First-principles data

DFT-HSE06 run on holmium chromate (HoCrO4) (space group I4122) (remark: 4f levels left out) finished: theoretical band gap = 1.96 eV
DFT-r2SCAN run on Cr3 In1 Te3 (space group P63/m) finished: mean spins with what they induce (Cr) = 3.53 μB